formula & system & method & remark & log10 of the equilibrium fractional coverage by the intact molecule, ignoring reactions (250 °C) \\
\hline
bare tungsten(110) & bis(ethylcyclopentadienyl)ruthenium adsorbed on a full inhibitor layer of aniline (bound by aniline → C6H6N* + ½ H2; 2.0 per nm²), 1.48 nm² supercell, gas pressure 10 Pa & transition-state theory on optB88-vdW//r2SCAN+rVV10 & not checked against measurements; with estimated vibrations & -3.6 \\
amorphous Si$_3$N$_4$ with surface densities of 4.3 NH$_2$ and 4.3 NH per nm² & (ethylcyclopentadienyl)(pyrrolyl)ruthenium adsorbed on a full inhibitor layer of acetic acid (bound by AcOH + NH2* → C2H3O2* + NH3; 4.3 per nm²), less one molecule per cell,, 1.16 nm² supercell, gas pressure 10 Pa & transition-state theory on rev-vdW-DF2//r2SCAN+rVV10 & not checked against measurements; one patch of a glass that a learned potential made; the slab has a lower form; with estimated vibrations & -6.2 \\
amorphous SiO$_2$ with 4.1 OH/nm² & bis(tert-butylimido)bis(dimethylamido)molybdenum adsorbed on a full inhibitor layer of bis(dimethylamino)dimethylsilane (bound by SiMe2(NMe2)2 + H* → SiC4H12N* + C2H7N; 2.1 per nm²), 1.45 nm² supercell, gas pressure 10 Pa & transition-state theory on ωB97M-V//r2SCAN+rVV10 & not checked against measurements; one patch of a glass that a learned potential made; the slab has a lower form; with estimated vibrations & -8.1 \\